Task: estimate the r2SCAN result for Sc3IrAl3Si2 (P-62m).
Answer: bulk modulus 120 GPa

Q: What does r2SCAN give for La3InTe6 (Pnnm)?
A: The bulk modulus is 48 GPa.

Q: What does r2SCAN give for BaSr2Ca2F10 (R-3m)?
A: The bulk modulus is 74 GPa.

Q: What does r2SCAN give for Co11Ga24Al (I4/mmm)?
A: The bulk modulus is 122 GPa.

Q: What does r2SCAN give for SrCd2Ge2 (I4/mmm)?
A: The bulk modulus is 54 GPa.

Task: estimate the r2SCAN+rVV10 result for Hg2CdZnS4 (I-42m).
Answer: bulk modulus 67 GPa

Task: estimate the r2SCAN+rVV10 result for Y2CuGe3 (Fmmm).
Answer: bulk modulus 96 GPa

Q: What does r2SCAN give for Mn3Fe13 (Amm2)?
A: The bulk modulus is 133 GPa.

Task: estimate the r2SCAN result for LiZrGe (P4/nmm).
Answer: bulk modulus 81 GPa

Task: estimate the r2SCAN result for GeSiTe3 (P-31m).
Answer: bulk modulus 23 GPa

Task: estimate the r2SCAN result for GdFe2Ge2 (I4/mmm).
Answer: bulk modulus 112 GPa

Task: estimate the r2SCAN+rVV10 result for orthorhombic Ca3AsN.
Answer: bulk modulus 67 GPa

Q: What does r2SCAN+U give for popovite (Cu5O2(AsO4)2)?
A: The bulk modulus is 68 GPa.

Task: estimate the r2SCAN result for Ta6C5 (C2/m).
Answer: bulk modulus 291 GPa

Q: What does r2SCAN+rVV10 give for BaIn2Te4 (I422)?
A: The bulk modulus is 25 GPa.

Task: estimate the r2SCAN+rVV10 result for Ag3SiS4 (I-42m).
Answer: bulk modulus 68 GPa